gas-phase reaction Sc(Me-amd)3 → Sc(CH3NC(CH2)NCH3)(Me-amd) + HMe-amd, HMe-amd: N,N'-dimethylacetamidine, Me-amd: N,N'-dimethylacetamidinate; PBE0-D3(BJ) (remark: the same calculation in ωB97M-V missed its lab check on main-group barriers; the saddle lies below the separated products); ΔH‡(298 K), single step: 158.9 kJ mol⁻¹; entropy of activation at 298 K and 1 bar for a single step: -59 J/(mol K)
LuAgSi in P-62m, r2SCAN structure; HSE06; average Fermi velocity: 4.26 ×10⁵ m/s
5-coordinated surface site of GaF3 (01-12), reaction Ga(CH3)3* → Ga vacancy + Ga(CH3)3(g) at a top Ga atom (originally bonded to 5 F), cell area 2.01 nm²; ωB97M-V//r2SCAN+rVV10 (remark: not checked against measurements; a state may be metastable); energy to desorb the etch product: 1.99 eV
Ga2O3 in the amorphous phase, O atom (neighbours Ga at 1.83 Å (which has 4 O), Ga at 1.84 Å (3 O), Ga at 1.92 Å (5 O); 2.9 Å from the defect) at an O vacancy (charge +1; the missing O was bonded to 3 Ga; nearest metals Ga at 1.7 Å, Ga at 2.1 Å, Ga at 2.4 Å, Ga at 3.2 Å and Ga at 3.4 Å); LAK on r2SCAN geometries (remark: not checked against measurements; a learned potential made the glass; this form is never the stable one in HSE06); A_iso(¹⁷O): -88.0 MHz; smallest-magnitude ¹⁷O A-tensor principal component: -79.0 MHz; ¹⁷O hyperfine principal value (intermediate in magnitude): -79.0 MHz; principal ¹⁷O hyperfine coupling constant of largest magnitude: -105 MHz
gas-phase dissociation W(CO)4(SMe2)⁺ → W(CO)4 + Me2S⁺; ωB97M-V//ωB97X-D3(BJ) (remark: not checked against measurements); E_diss at 0 K: 3.30 eV
β-Si3N4(0001) functionalized with NH2 at 6.0/nm² and NH at 6.0/nm², band of the antisymmetric N-H stretch of hydrogen-bonded NH2 bonded to Si (one mode per cell) at the reacting site after the step N-H* + Hf(MeCp)2Me(OMe) → N-Hf(MeCp)2(OMe)* + CH4, simulation cell of 1.5 nm²; r2SCAN+rVV10 (remark: such values missed their lab check in r2SCAN+rVV10; the product may have lower forms; rough for a hydrogen-bonded group); 0→1 transition wavenumber (Morse oscillator estimate): 3441 cm^-1
hydroxylated monoclinic ZrO2(-111), with 4.5 bridging OH per nm², reaction O-Hf(NEtMe)3* + H2O → O-Hf(NEtMe)2(OH)* + HNEtMe (co-reactant's ligand exchange; following O-H* + Hf(NEtMe)4 → O-Hf(NEtMe)3* + HNEtMe; the grafted Hf is bonded to two O of the surface), 1.33 nm² cell; rev-vdW-DF2//r2SCAN+rVV10 (remark: not checked against measurements); adsorption energy prior to reaction, negative for binding: -1.14 eV; reaction energy from separated reactants to separated products: -0.70 eV; reaction energy at the most stable site found, from separated reactants to separated products: -0.83 eV; reaction energy excluding product desorption (separated reactants to adsorbed products): -0.73 eV; energy required to desorb the gaseous product: 0.03 eV
amorphous In-Ga-Zn oxide (In:Ga:Zn = 2:1:1), metal with a share of the trapped electrons at interstitial H (charge -1; with two electrons trapped on metals); LAK ΔSCF on r2SCAN geometries (remark: not checked against measurements; a learned potential made the glass; most sites may ionize in a larger cell; some sites aren't minima in HSE06; most sites include a lasting rearrangement of the glass; most sites are probably less stable than at charge +1); 1σ spread of the In 3d core-level binding-energy shift over 36 sites where that atom is In: 0.31 eV
native copper oxide modeled as Cu2O(100) with 5.6 bridging OH nm⁻², reaction butanal → C4H7O* + H* (by C-H scission), lateral cell area 1.43 nm², under 10 Pa of gas; transition-state theory on HSE06-D3(BJ)//r2SCAN+rVV10 (remark: r2SCAN+rVV10 missed its lab check on sticking probabilities; with estimated vibrations); log10(k/s⁻¹) from the adsorbed state at 250 °C: -4.0
RuO2⁻ + O dissociation channel of electron attachment to an isolated RuO3 molecule; PBE0-D3(BJ)//ωB97X-D3(BJ) (remark: not checked against measurements); thermochemical threshold at 0 K: 1.89 eV
α-cristobalite SiO2(101) terminated by 4.9 non-geminal single silanol groups per nm², reaction O-GaMe2* + H2O → O-GaMe(OH)* + CH4 (co-reactant's ligand exchange; following O-H* + GaMe3 → O-GaMe2* + CH4; the grafted Ga is bonded to one O and one OH of the surface), surface supercell of 1.63 nm²; transition-state theory on HSE06-D3(BJ)//r2SCAN+rVV10 (remark: r2SCAN+rVV10 missed its lab check on barriers); log10 of the rate constant in s⁻¹ from the adsorbed state at 400 °C: 3.0
Ga-Zn-O in the amorphous phase (Ga:Zn at. ratio 1:1), Zn atom (neighbours O at 1.97, 1.98 and 2.06 Å; H at 1.65 Å; nearest metal Ga at 2.93 Å; 1.65 Å from the defect) at interstitial H (charge -1; as H on metal; nearest metals Zn at 1.7 Å, Zn at 1.9 Å, Ga at 2.4 Å, Ga at 3.2 Å and Zn at 3.3 Å); HSE06 on r2SCAN geometries (remark: such values missed their lab check; a learned potential made the glass; usually not the lowest form at this charge); ⁶⁷Zn quadrupolar coupling constant C_Q: 26.2 MHz; EFG asymmetry parameter η: 0.30